DFT results

## bare, unpassivated NiSi(010) (space group No. 62, Pnma setting, b shortest), surface Ni atom (bonded to 5 Si, and to B of the adsorbate; 0.1 Å below the adsorbate-free surface's top heavy atom) beside intact adsorbed BH3, θ = 0.89 nm⁻²
PBEsol ΔSCF on r²SCAN+rVV10 geometries results
remark: its lab check passed, but had no case like this; the thin slab distorts; the surface is metastable, as it has a lower form
Ni 2p3/2 core-level shift with respect to the substrate line: -0.58 eV